First-principles data

- Co, (0001)-oriented slab, film thickness ~14 Å: LDA (VWN) net spin moment 1.63 μB/atom
- MnFe2CoNi2 (space group P2/m), (001) surface, 6.1 Å film: WC net spin moment 2.08 μB/atom
- CuFeI4 (space group P2/m, no. 10), 2D slab, 2 layers thick: rev-vdW-DF2 net spin moment 0.76 μB/atom
- (110) FeCoPt2 surface (space group Pmmm, no. 47), slab thickness = 4.3 Å: DFT (PBEsol) net spin moment 1.50 μB/atom
- H4MnO2Cl2 (space group C2/m): TPSS net spin moment 0.56 μB/atom
- CoCu (space group P4/mmm, no. 123): TPSS net spin moment 0.87 μB/atom
- (100) VCo3 surface (space group I4/mmm, no. 139), slab thickness = 5.2 Å: DFT (PBEsol) (remark: doubtful) net spin moment 0.59 μB/atom
- FeMo2Ni2 (space group C2/m): DFT-LDA (remark: not the ground state) net spin moment 0.39 μB/atom